{"compound": "Cu2AuAg7Mn", "space_group": "Cm", "method": "LDA", "remark": "doubtful: it includes the strain energy of another functional's geometry", "mixing energy relative to MnAu8Cu2 and MnAg8Cu2 in the C2/m structure [meV atom⁻¹]": -12.66}